Simulation summary

Nb2S5 (niobium sulfide) (C2/m) was studied in DFT-PBEsol, where its lowest optical-branch frequency at the BZ center (negative for an imaginary mode) equals 13.98 cm^-1.